Simulation summary

| Crystal | Space group | System | Method | Remark | Valence band maximum below the vacuum level [eV] | measured |
|---|---|---|---|---|---|---|
| 2H-SnS2 | - | two-dimensional crystal, 4-layer stack | PBE+D3(BJ) | - | 6.6 | SnS2 (P-3m1): ionisation energy = 6.54 eV |
| 2H-MoTe2 | P6_3/mmc, No. 194 | two-dimensional crystal, 4-layer stack | HSE06 | - | 5.1 | MoTe2 (P63/mmc): ionisation energy = 4.9 eV ((0001) face, photoemission) |
| WMoS4 | - | sheet | PBE | - | 5.7 | - |
| gamma-GaSe | - | two-dimensional crystal, 4-layer stack | r2SCAN+D3(BJ) | doubtful | 5.5 | GaSe (phase not stated): ionisation energy = 5.4 eV |
| CrOCl | - | Sn substituting for Cr in a sheet, 1 of 8 replaced | PBE+U | doubtful | 5.5 | - |
| Sn2PtS3Se3 | Cm, No. 8 | two-dimensional crystal, 2-layer stack | r2SCAN | doubtful | 5.9 | - |
| InGa5As6 (10-10) | P31m, No. 157 | film 6.1 angstroms in thickness | HSE06@PBE | - | 5.7 | - |
| Ta2O5 (110) | Cmmm, No. 65 | film 11.0 angstroms in thickness | PBEsol | - | 6.5 | - |
| Al3As2Sb (11-20) | P3m1, No. 156 | film 4.1 angstroms in thickness | HSE06 | - | 6.0 | - |
| InN (11-20) | - | film 10.7 angstroms in thickness | PBE | - | 5.3 | - |
| InAs | - | (110) film, about 11 Å thick | PBE+D3(BJ) | - | 4.8 | - |
| ordered Cd0.5Zn0.5O (11-20) | P3m1, No. 156 | film 6.8 angstroms in thickness | HSE03 | - | 6.5 | - |
| HfNF | Pmn21 | (100) surface, 5.0 Å film | optB88-vdW | - | 5.7 | - |
| GeSSe | - | sheet | r2SCAN | doubtful | 6.0 | - |
| Al2NP (11-20) | R3m, No. 160 | film 10.3 angstroms in thickness | PBE+D3 | - | 4.9 | - |
| Sn5ZnO6 | Pm | sheet, 1 layer | LDA | doubtful | 5.2 | - |